| compound | space group | system | theory | remark | result |
|---|---|---|---|---|---|
| B₆NP₅ | Pmm2 | ε_biax = -1.5% in the (001) plane | TASK | doubtful | CBM effective mass 0.40 mₑ |
| CoAg | R3̄m | under 8 GPa pressure | PBEsol | - | electronic DOS in a window of about ±0.2 eV centered on the Fermi energy 1.123 states/eV per atom; mean carrier speed at the Fermi energy 3.218 10⁵ m/s; spin polarisation of the electronic states near the Fermi level -74.21 %; highest spin moment of any atom 1.691 μ_B; orbital moment m_orb of the most strongly magnetic element 0.085 μ_B |
| Ti₈Mn₃Ag | P4/mmm | - | PET-OMat-S (machine-learned potential) | - | G_VRH 36.43 GPa; Hill Young's modulus EH 99.72 GPa; stiffness matrix element C11 239.5 GPa; stiffness matrix element C12 74.80 GPa; stiffness matrix element C13 87.07 GPa; stiffness matrix element C33 172.2 GPa |
| Ba₂IrNiO₆ | Fm3̄m | - | LDA+U | - | electronic DOS in a window of about ±0.2 eV centered on the Fermi energy 0.583 states/eV per atom; spin polarisation of the electronic states near the Fermi level 13.34 %; highest spin moment of any atom 1.792 μ_B |
| AlB₂N₂P | Imm2 | - | PBEsol | - | average volume per atom 9.0 A^3/atom |
| SnGe11 | C222 | -1% biaxial strain in the (010) plane | r2SCAN | - | average volume per atom 23.5 A^3/atom |
| NbV2Si | Ama2 | +0.5% biaxial strain in the (100) plane | HSE06 | - | average volume per atom 14.0 A^3/atom |
| Ba₆InBiSb | P6̄ | - | HSE12s | - | electronic DOS in a window of about ±0.2 eV centered on the Fermi energy 0.791 states/eV per atom |
| Hf₃PtS₈ | P3̄m1 | - | HSE06+D3 | - | average volume per atom 21.7 A^3/atom |
| NiCdF₆ | R3̄ | - | PBEsol | - | formation energy per atom -1.72 eV per atom |
| Ir₃Si₄ | R3̄m | - | PBEsol | - | average volume per atom 15.1 A^3/atom |
| LiYTi₂O₆ | R3 | +0.5% uniaxial deformation along [112̄0] | HSE06 | - | average volume per atom 10.9 A^3/atom |